Crystal  Symmetry  System  Functional  Result
rhombohedral InNiF6  R-3, rhombohedral  ferromagnetic  PBEsol  mean density of states in a window of roughly ±0.4 eV centred on EF 0.338 states/eV per atom; spin polarisation in the vicinity of the Fermi level 85.42 %; maximum atom-resolved spin moment 0.795 μ_B
orthorhombic La4CSeS  Imma, orthorhombic  -  PBEsol  formation energy -1.21 eV per atom